DFT results

1. CaAu$_2$Al$_3$ (C2/m, No. 12): r2SCAN volume per atom 20.3 A^3/atom
2. Sr$_2$Pt$_4$Zn$_5$ (Fmmm, No. 69): r2SCAN lightness (L*) 80, a* value 0.00, color parameter b* 5, chroma (C*$_{ab}$) 5
3. metanatrolite (Na2Al2Si3O10) (C2): r2SCAN elastic stiffness C11 65.1 GPa, elastic stiffness C12 23.1 GPa, elastic stiffness C13 31.4 GPa, elastic stiffness C22 117 GPa, elastic stiffness C23 19.3 GPa, elastic stiffness C33 72.5 GPa
4. ScMgSn$_2$ (P4/mmm, No. 123): r2SCAN wavelength of the reflectance dip 410 nm, reflectivity at the dip 51 %
5. Tl$_2$ZnBr$_4$ (P2$_1$/m, No. 11): r2SCAN+rVV10 mean atoms-in-molecules (AIM) basin volume for Tl 31.7 Å^3, mean atoms-in-molecules (AIM) basin volume for Zn 13.1 Å^3, mean atoms-in-molecules (AIM) basin volume for Br 36.3 Å^3
6. ZnSn$_2$As$_3$ (Cc, No. 9): r2SCAN+rVV10 volume per atom 26.8 A^3/atom
7. MgAg$_2$Ga (P6$_3$/mmc, No. 194): r2SCAN intensity reflection coefficient at 450 nm 62 %, intensity reflection coefficient at 550 nm 63 %, intensity reflection coefficient at 633 nm 67 %, intensity reflection coefficient at 650 nm 67 %
8. Sc$_6$GeS$_4$ (Cmcm, No. 63): r2SCAN unscreened free-electron (Drude) plasma energy 2.23 eV, smallest eigenvalue of the unscreened plasma frequency tensor 1.78 eV, lowest plasmon energy ħω_pl 18.67 eV, Q$_{LSP}$ (−ε′/ε″) at 633 nm 0.61, solar absorptivity of the opaque material 45 %, T$_{vis}$ of a 10 nm film 51 %